crystal	symmetry	case	method	remark	solute–vacancy binding energy (positive = attractive) [eV]
hexagonal molybdenum monocarbide	P-6m2	vacancy-mediated migration of Rh, C-site substitutional–vacancy pair, vacancy also on the C site	optB86b-vdW on r2SCAN geometries	not checked against measurements; the host rearranges differently round the pair and the lone vacancy	1.08
orthorhombic iridium monosilicide	Pnma	vacancy-mediated migration of W, substitutional on the Ir site, paired with an Ir vacancy, b < a < c setting	RPBE on r2SCAN geometries	not checked against measurements	0.09
trigonal Ni2Al3	P-3m1	vacancy-mediated migration of Ru, Al-site substitutional–vacancy pair, vacancy also on the Al site	r²SCAN	not checked against measurements; the host rearranges differently round the pair and the lone vacancy; in the lowest pair an atom of Ni has filled the Al vacancy and left its own site empty	0.45
hexagonal vanadium nitride	P-6m2	vacancy-mediated migration of Be, N-site substitutional–vacancy pair, vacancy also on the N site	r²SCAN	not checked against measurements; a structure wasn't relaxed in its final electronic state	1.31